Computed values

hybrid DFT (HSE06) run on monoclinic hafnium oxide [P21/c], S_O-V_O complex, charge +1, spin 1/2, on the O site with 3 Hf at a mean 2.08 Å and the O site with 3 Hf at a mean 2.08 Å, about C1 symmetry, nucleus: Hf with 5 O at 2.07 to 2.16 Å and 1 S at 2.37 Å, 3.56 Å from the atom with the most spin (remark: hardly checked against measurements for such a metal; the orbital term is left out, and may be large; the isotropic part lacks core polarization) finished: isotropic ¹⁷⁷Hf hyperfine coupling a = 8.10 MHz, axial ¹⁷⁷Hf hyperfine coupling b (A∥ = a + 2b) = 4.92 MHz
HSE06-D3(BJ)//r2SCAN+rVV10 run on Ge(100)-(2×1), with one Cl on each dimer atom, etch step Br(g) → Br (on the site's own Ge), with none of the surface's bonds parted (the first reaction of Br• near the Ge-Ge dimer bond of (*Ge)2(*GeCl)GeCl), 1.28 nm² cell (remark: not checked against measurements; without the halogen atom's spin-orbit coupling) finished: adsorption energy before reaction (negative if bound) = -0.23 eV
rev-vdW-DF2 run on interstitial oxygen just below the silicon-terminated (112) surface of tetragonal MoSi2, weakest-bound O at 9.7 atoms/nm² (8/cell), most stable site at 2.15–4.3 Å depth, others still adsorbed (remark: the layer reconstructs the surface, and other reconstructions may be lower) finished: vibrational frequency of O in the fixed host (lowest of three modes) = 362 cm⁻¹, vibrational frequency of O in the fixed host (middle of three modes) = 459 cm⁻¹, vibrational frequency of O in the fixed host (highest of three modes) = 683 cm⁻¹
LDA on PBEsol geometries run on cobalt aluminide [Pm-3m], randomly distributed Al_Co substitutional defects, 11.8 per 100 lattice sites, i.e. 24% of the Co sublattice, ferromagnetic initialization finished: density of states at the Fermi level = 0.59 states/(eV atom)